With RPBE//rev-vdW-DF2, we obtain for the dissociation of adsorbed Co(CH2CHCH2)(CO)3 into adsorbed Co(CH2CHCH2)(CO)2 and CO on Si-terminated CoSi2(111) with 6.1 preadsorbed Co atoms per nm² (1.49 nm² surface supercell) (remark: the barrier may be far too high, as the path may not begin at the reactant's lowest pose; it binds differently on the clean surface) a transition-state destabilization relative to the clean surface, both energies referenced to the gas (positive = less stable) of -1.56 eV.

Calculations on perovskite-phase SrZrO3 with 1 tungsten substituted for zirconium and 1 strontium vacancy for every 8 formula units (most stable configuration found, fully relaxed, P1 symmetry, pseudocubic a ≤ b ≤ c) with PBEsol on r2SCAN+rVV10 geometries (remark: not checked against measurements) yield a mean Born dynamical charge of tungsten in the a direction of 8.29 e, a mean W BEC along b of 8.04 e, a site-averaged BEC of W along c of 7.95 e, a mean Born dynamical charge of oxygen in the a direction of -2.84 e, a mean O BEC along b of -2.81 e and a site-averaged BEC of O along c of -2.87 e.

Calculations on a Ga atom (bonded to 4 O; 3.99 Å from the defect) at interstitial H (charge -1; as H on metal; nearest metals Ga at 1.5 Å, Zn at 2.1 Å, Ga at 2.7 Å, Zn at 2.9 Å and Ga at 3.1 Å) in amorphous Ga-Zn oxide (Ga:Zn = 1:1) with HSE06 on r2SCAN geometries (remark: such values missed their lab check; a learned potential made the glass; usually not the lowest form at this charge; includes a lasting rearrangement of the glass) yield a ⁷¹Ga quadrupolar coupling constant C_Q of 11.4 MHz.

Calculations on a Zn atom (with a share of the trapped electrons; neighbours O at 1.97, 2.00 and 2.04 Å; nearest metal In at 2.56 Å; 4.96 Å from the defect) at interstitial H (charge -1; as a hydroxyl; nearest metals Zn at 2.6 Å, In at 2.9 Å, In at 2.9 Å, Ga at 3.0 Å and In at 3.1 Å) in amorphous In-Ga-Zn oxide (In:Ga:Zn = 3:1:1) with HSE06 on r2SCAN geometries (remark: such values missed their lab check; a learned potential made the glass; it may ionize in a larger cell; metals trap two of the electrons, and in HSE06 such forms are almost never as stable as charge +1; the sign means little, as η is near 1) yield a C_Q (e²qQ/h) of ⁶⁷Zn of -10.7 MHz and an EFG tensor asymmetry of 0.95.

With HSE06 on r2SCAN geometries, we obtain for a Zn atom (bonded to 3 O; to 4 O without the defect; 2.21 Å from the defect) at an O vacancy (charge 0; the missing O was bonded to 1 In and 3 Zn; nearest metals Zn at 1.7 Å, In at 1.8 Å, Zn at 2.1 Å, Zn at 2.2 Å and Zn at 3.2 Å) in a-In-Zn-O (cation ratio In:Zn = 1:5) (remark: such values missed their lab check; a learned potential made the glass; includes a lasting rearrangement of the glass) a C_Q (e²qQ/h) of ⁶⁷Zn of 34.7 MHz.

Calculations on N on Si's site near the interface of pseudomorphic Si0.75Ge0.25 on Si(001) (Si side of interface 1, 2.4 Å in, site bound to 4 Si) with r2SCAN (remark: one site in one model; one charge is only metastable; the same calculation in HSE06 missed its lab check) yield a +1/0 CTL relative to the Si0.75Ge0.25 VBM of -0.13 eV.

With LDA on r2SCAN+rVV10 geometries, we obtain for a parallel-plate capacitor of wurtzite-type AlN(0001) with both Pt(111) plates grounded (8 cation planes thick, fcc Pt strained to fit the film, abrupt single-domain model, with 1/3 H added for each outermost cation at its top interface, polarized away from the top interface) (remark: not checked against measurements; an electrode reconstructed; an electrode reconstructed in the reference capacitor; includes any change in the interface's reconstruction) a hydrogenation energy of the interface relative to the stoichiometric one, referenced to H2 at 0 K, uncorrected of -0.80 eV per H added.

Calculations on cleavage fracture on a (10-10) plane decorated with Cl_N substitutional defects in TaN (tantalum nitride) [P-6m2, hexagonal] (WC-type, 1/4 Cl per primitive surface cell (2.95 per nm²), neutral, cleavage plane between layers spaced 1.70 Å, one side N-terminated, the other Ta-terminated) with r2SCAN (remark: not checked against measurements; r2SCAN probably overstates the clean faces' magnetism; the clean faces are a reconstruction, which may need heat to form) yield a segregation energy per Cl atom from the bulk to the relaxed fracture surface (negative for an embrittler) of -5.71 eV, a relative shift of the relaxed separation work from the pure-crystal value of -64.7 % and an ideal work of separation to form two relaxed surfaces of 1.47 J/m².